At the r²SCAN+SOC level, In3La2Rh2(100) (space group #12) (14.1 Å thick film) shows a work function of 3.29 eV.